DFT results

Task: estimate the HSE result for Na2P2Th [No. 164].
Answer: calculated band gap 1.98 eV